{"formula": "Sc₂IrPd₃Ge₄", "sg": "P4̄m2, tetragonal", "xc": "DFT (r2SCAN)", "density of electronic states at ε_F [per eV per atom]": 0.49}
{"formula": "MgSi", "sg": "Cmcm, orthorhombic", "xc": "DFT (r2SCAN)", "density of electronic states at ε_F [per eV per atom]": 0.31}